DFT results

At the ωB97M-V//ωB97X-D3(BJ) level, gaseous FeCpMe(CO)2⁻ (doublet, anion of: dicarbonyl(cyclopentadienyl)(methyl)iron) shows an electronic energy of the quartet relative to the doublet of 0.20 eV. At the r2SCAN-D4//ωB97X-D3(BJ) level, gaseous CoH(cod)⁻ (doublet, anion of: (1,5-cyclooctadiene)hydridocobalt) shows an electronic energy of the quartet relative to the doublet of 0.30 eV. At the ωB97M-V//ωB97X-D3(BJ) level, gaseous MnCp(CO)2(N2)⁺ (doublet, cation of: dicarbonyl(cyclopentadienyl)(dinitrogen)manganese) shows an electronic energy of the quartet relative to the doublet of 0.39 eV and an electronic energy of the sextet relative to the doublet of 0.45 eV.